Cs2Cd4ZnSnSe8 (space group C2/c), temperature: 300
functional: Boltzmann equation in r²SCAN+rVV10
mean lattice thermal conductivity at 300 K by the Boltzmann equation in r2SCAN: 0.49 W/(m K)
lattice thermal conductivity in its worst direction at 300 K by the Boltzmann equation in r2SCAN: 0.34 W/(m K)
ratio of the best direction's lattice thermal conductivity to the worst's at 300 K by the Boltzmann equation in r2SCAN: 1.70
mean width of the phonons, as a share of their frequency, in r2SCAN with dispersion forces at 300 K: 3.5 %
share of the lattice thermal conductivity that is tunnelling between modes in r2SCAN with dispersion forces at 300 K: 36 %

K4Te3S3 (01-1) surface (space group P1, No. 1)
functional: r²SCAN+rVV10
surface energy: 0.31 J/m²

Hf4Si3AsTe4 (space group P-42m, No. 111)
functional: DFT (PBEsol)
formation energy: -0.78 eV per atom

(As2F2)(AsCl3)6 (space group P-1)
functional: rev-vdW-DF2
density: 2.55 g/cm³
energy above competing phases: 87 meV/atom